Calculated properties

Na2ZrSe3 (C2/m) by r²SCAN => modulus of elasticity in shear 26 GPa, Young's modulus E 64 GPa
14H-SiC by r²SCAN => modulus of elasticity in shear 203 GPa, Young's modulus E 469 GPa; vs measured: SiC (phase not stated): shear modulus 181 GPa (sublimed, 3.157 g/cm3), Young's modulus 410 GPa (ceramic, 293 K)
hexagonal YMn6Sn6 (P6/mmm, hexagonal) by r²SCAN => modulus of elasticity in shear 48 GPa, Young's modulus E 113 GPa
chrysoberyl-type BeCr2O4 by r2SCAN+U => modulus of elasticity in shear 127 GPa, Young's modulus E 321 GPa
TiSnSi (C2/c) by PBEsol => modulus of elasticity in shear 62 GPa, Young's modulus E 157 GPa
BaP2 (P21/c) by r²SCAN => modulus of elasticity in shear 23 GPa, Young's modulus E 57 GPa
Ag3NbTe4 (P-43m) by r2SCAN+rVV10 => modulus of elasticity in shear 11 GPa, Young's modulus E 29 GPa
Mo2GaC MAX phase (P63/mmc, hexagonal) by r²SCAN => modulus of elasticity in shear 101 GPa, Young's modulus E 261 GPa